First-principles data

Compound	Space group	Theory	Density of states within about 0.4 eV of the Fermi level [states/eV per atom]
intermetallic Mg₂NiGa₃	R3̄m	r²SCAN+rVV10	0.332